DFT results

Crystal & Space group & Functional & Result \\
\hline
YNpCl6 & C2 & r2SCAN+rVV10 & volume 31 Å³/atom \\
CuMnSeS & R3m, rhombohedral & r²SCAN & energy of formation -0.6 eV/atom \\
InSnCl₃ & R3c, rhombohedral & r2SCAN+rVV10 & mean Bader basin volume (In) 31.0 Å³; mean Bader basin volume (Sn) 24.6 Å³; mean Bader basin volume (Cl) 30.7 Å³ \\
TiAlGe & P4/nmm, tetragonal & r²SCAN & volume 17 Å³/atom \\
HfPd3In2 & Cmmm & r²SCAN & field gradient Vzz (Hf) 4.37 ×10²¹ V/m²; field gradient's asymmetry (Hf) 0.75; quadrupole coupling size (Hf) 356 MHz; highest NQR line (Hf) 71.6 MHz \\
Mg₄In₂Bi & I4̄2d, tetragonal & r²SCAN & reflectance (450 nm) 74 %; reflectance (550 nm) 74 %; reflectance (633 nm) 76 %; reflectance (650 nm) 76 % \\
K₃CaPu₂O₉ & P3̄m1, trigonal & r²SCAN & hole mass (in the ab plane) 4.7 m_e; hole mass (along c) 46 m_e \\
La4Rh2In5 & P2/m & r²SCAN & interband ε2 (0.5 eV) 87; interband ε2 (0.75 eV) 53; interband ε2 (1 eV) 35; interband ε2 (1.25 eV) 29; interband ε2 (1.5 eV) 24; interband ε2 (2 eV) 16 \\